Calculations on hcp Ru(11-20) with 7.5 O atoms per nm², deposited at random and annealed (mean of 2 samples, 80 Å² surface cell) with r2SCAN yield an average interfacial Ru-O bond length (added atoms to substrate) of 2.04 Å.